Compound, Symmetry, Case, Method, Remark, Surface energy [J/m2], expt.
GaAl3As4, Cm, "(010) surface, 9.9 Å film", DFT-PBE, doubtful: it includes the strain energy of another functional's geometry, 0.60, -
(100) rutile TiO2 surface, P42/mnm, film thickness 6.9 Å, DFT-PBE, doubtful: it includes the strain energy of another functional's geometry, 0.73, "TiO2 (rutile, P42/mnm): mean surface energy 2.2 J/m² (anhydrous surface)"
(110) ordered PbSn2Se1.5Te1.5 surface, P2/m, film thickness 3.8 Å, DFT-PBE, doubtful: it includes the strain energy of another functional's geometry, 0.39, -
(110) Li2AuGa surface, F-43m, film thickness 4.4 Å, PET-MAD-S 1.6 (machine-learned potential), -, 0.75, -
Hf2CoAuSn2, R3m, "(11-20) surface, 8.8 Å film", DFT-PBEsol, -, 1.93, -
B11 TiAg, P4/nmm, "(110) surface, 8.1 Å film", DFT-PBEsol, -, 1.85, -
(100) FeCoNi surface, I4mm, film thickness 4.9 Å, EAM (force field), -, 1.99, -
(010) MnP-type PtSi surface, -, film thickness 7.3 Å, DFT-PBE, -, 1.42, -
(010) MoFe surface, Cmme, film thickness 6.3 Å, PET-OMat-S (machine-learned potential), -, 2.51, -
HfNbC2, P-6m2, "(11-20) surface, 9.6 Å film", DFT-PBEsol, -, 3.69, -
(100) Si2CGe surface, Pmn21, film thickness 5.2 Å, DFT-PBEsol, doubtful: it includes the strain energy of another functional's geometry, 1.45, -
(100) Mg3RuC4 surface, Immm, film thickness 8.5 Å, r²SCAN+D3(BJ), -, 1.61, -
RuCuAl2, P4/mmm, "(110) surface, 4.3 Å film", PET-OMAD-S (machine-learned potential), -, 1.87, -
(0001) Ni3S2 surface, R32, film thickness 9.3 Å, PET-OMat-S (machine-learned potential), -, 1.14, -
(100) NaZnSb surface, P4/nmm, film thickness 8.9 Å, PET-OMAD-S (machine-learned potential), -, 0.41, -
(110) ordered Cs0.5Na0.5Au surface, P4/mmm, film thickness 5.6 Å, DFT-PBE, -, 0.15, -
(100) In2GaAs3 surface, I-4m2, film thickness 8.4 Å, optB88-vdW, doubtful: it includes the strain energy of another functional's geometry, 0.61, -
(100) ordered W0.5Mo0.5Si2 surface, C2/m, film thickness 11.7 Å, DFT (LDA), -, 2.79, -
(100) Ga2AsCl surface, Pmn21, film thickness 6.0 Å, DFT (LDA), doubtful: it includes the strain energy of another functional's geometry, 0.51, -
(001) MoGeSi surface, Cmcm, film thickness 11.6 Å, WC, doubtful: it includes the strain energy of another functional's geometry, 2.11, -
AgCu2Sn, Ama2, "(100) surface, 6.7 Å film", DFT-PBE, -, 0.76, -
(11-20) ordered InAs0.5Sb0.5 surface, P3m1, film thickness 4.4 Å, PBE+D3(BJ), doubtful: it includes the strain energy of another functional's geometry, 0.46, -
(11-20) η-Hf3N2 surface, R-3m, film thickness 8.0 Å, DFT-PBEsol, -, 2.68, -
(110) Nb2Cr2CN surface, P4mm, film thickness 6.4 Å, DFT-PBEsol, -, 2.20, -